First-principles data

Crystal; Symmetry; Case; Method; Remark; Result
interstitial Mg in organosilicate glass (SiCOH) with a CH3/Si ratio of 2/3; -; mean of per-cell minimum-energy sites; HSE06 on r2SCAN geometries; "not checked against measurements; the glass is a bond-switching model"; transition level ε(2+/0) measured from the VBM 4.11 eV
Cu; Fm-3m; free-standing 0.18 nm thick (100) film, 1 atomic layer, 300 K, current along [001]; PBEsol on rescaled r2SCAN geometries; not checked against measurements; "ballistic electrical conductance per unit width with a rigid -0.2 eV shift of the Fermi level 3.18 G₀/nm; ballistic electrical conductance per unit width with a rigid -0.1 eV shift of the Fermi level 3.14 G₀/nm; ballistic electrical conductance per unit width with a rigid +0.1 eV shift of the Fermi level 3.23 G₀/nm; ballistic electrical conductance per unit width with a rigid +0.2 eV shift of the Fermi level 3.28 G₀/nm"
abstraction SiH2Cl2(g) + SiCl3(g) → SiH2Cl(g) + SiCl4(g); -; -; PW6B95-D3(BJ)//ωB97X-D3(BJ); -; reaction enthalpy ΔH_r (298 K) 9.0 kJ mol⁻¹
reaction in water in which HO2⁻ retains its O–O bond while cleaving the Si–O bond of a Si(OH)3-OSiH3 cluster used to model SiO2; -; 3 additional explicit water molecules, 1 M etchant, associative mechanism; DLPNO-CCSD(T)/CBS//B3LYP-D4 plus ωB97M-V/SMD solvation; this method missed its lab check; "activation free energy at 25 °C (largest rise from the reactants or any earlier minimum) 68.2 kJ mol⁻¹; log10(k_Eyring/s⁻¹) per bond at 25 °C with 1 mol/L etchant 0.8"